[hybrid DFT (HSE06)] Ba3SrRhAu in Pmm2: computed band gap = 0.00 eV